AlIn6P3Sb4 in R3m, P = 0.5 GPa / PBEsol / lowest zone-center optical phonon frequency (negative if imaginary): 21.71 cm⁻¹
AlAs2Ga2P in I-4m2 / PET-MAD-S 1.6 (machine-learned potential) (remark: without LO-TO splitting) / highest-frequency Γ mode without LO–TO splitting: 387 cm⁻¹
NbO8Si2Y in I-4, biaxial ε∥ = -3.6%, (001) plane / PBE / a: 4.599 Å / c: 11.20 Å / calculated density: 5.132 g/cm³ / mean nearest-neighbour distance: 1.726 Å / minimum first-shell coordination distance d_min of O: 1.651 Å / maximum first-shell O–neighbour separation r_max: 1.659 Å
Co2Fe2Ni3Pd in Pmm2 / EAM (force field) / V/N: 11.7 Å^3/atom
Al3AsP2 in Imm2 / PBE (remark: without LO-TO splitting) / highest-frequency Γ mode without LO–TO splitting: 426 cm⁻¹
antifluorite disodium selenide, biaxial ε∥ = +1%, (110) plane / PBEsol / CBM effective mass: 0.23 m_0
magnesium titanium trioxide in I4/mcm / PBE (remark: doubtful) / hole eff. mass (directional harmonic avg.): 0.660 m_0
CCrNTi in R3m, lattice parameters set to TiWCN values / r²SCAN / theoretical Eg: 0.00 eV